Crystal  Case  Functional  Distance from the Cd atom to its nearest neighbour, P (charge 0) [Å]  Displacement of the Cd atom from the lattice site (charge 0) [Å]  Distance from the Cd atom to its nearest neighbour, P (charge -1) [Å]  Displacement of the Cd atom from the lattice site (charge -1) [Å]
B3 AlP  Cd substitutional on Al  HSE  2.47  0.07  2.49  0.04